Computed values

TbCl2F (C2/c) by r2SCAN, averaged at 300 K, over all directions => mean hole mass 2.07 mₑ
BaSr7Cu16Si8Se32 (I222) by r2SCANh => calculated least direct gap 1.94 eV, density 4.93 g/cm³, energy above competing phases 30 meV/atom
Sc3SiSe2 (No. 15) by r2SCAN meta-GGA => bulk modulus 84 GPa
HgAg2GeTe3S (No. 1), carriers: holes by HSE06 with spin-orbit coupling where it matters, at 300 K => density-of-states mass of the holes in HSE06 0.48 mₑ
SnHfO4 (No. 88) by HSE06 hybrid DFT => calculated band gap 4.9 eV
Ca2AsI (R-3m), (10-17) surface by r2SCAN+rVV10 => surface energy 0.5 J/m²
defect chalcopyrite cadmium thiogallate (100) (No. 82) by r2SCAN meta-GGA => ionization energy 6.6 eV
CuMg4 (No. 127) by r2SCAN meta-GGA => calculated band gap 0.0 eV
SnAuCu (001) (No. 139), slab: large by r2SCAN meta-GGA => adsorption energy of H by r2SCAN 0.32 eV
Pd4BaP2 (No. 136) by r2SCAN meta-GGA => magnetic moment 0.0 μB per atom
BeCd3Se4 (No. 215) by r2SCAN meta-GGA => shear modulus 21 GPa, Young's modulus 56 GPa
InHf3N (041) (No. 63) by r2SCAN meta-GGA => surface energy 2.0 J/m²
Zr2Ni3 (Fdd2) by r2SCAN meta-GGA => formation energy -0.4 eV per atom
alpha-tin monosulfide (No. 62) by optB86b-vdW => formation energy -0.5 eV per atom; vs lab value: formation enthalpy = -100 kJ/mol (298 K)
Ti6N (No. 162), P at an interstitial site by r2SCAN meta-GGA => binding energy of one added P atom 1.35 eV, volume that one added P atom takes up 18.0 Å³, change of the cell's net moment with one P atom added 0.00 μB
Al16Pt7Ti6 (111) (No. 225) by RPBE => adsorption energy of H by RPBE -1.204 eV